Calculated properties

We ran r²SCAN molecular dynamics on one impact of a neutral 35 eV Ar atom on (100)-oriented Si slab with a 2×1 reconstruction and every dimer atom singly terminated by F (incident along the normal, aimed at a point 0.1 Å from the highest Si atom, on a line that passes 0.59 Å from F 1.5 Å above the top and 0.10 Å from Si at the top, slab at 0 K, depths below the host's highest atom, negative above it) (remark: one trajectory, not a mean) and found that its change in potential energy ΔU at t = 33.1 fs is 4.96 eV, its change in potential energy ΔU at t = 45.2 fs is 8.88 eV, its change in potential energy ΔU at t = 70.8 fs is 20.87 eV, its change in potential energy ΔU at t = 111.2 fs is 20.59 eV, its change in potential energy ΔU at t = 186.1 fs is 20.81 eV and its change in potential energy ΔU at t = 216.1 fs is 17.94 eV.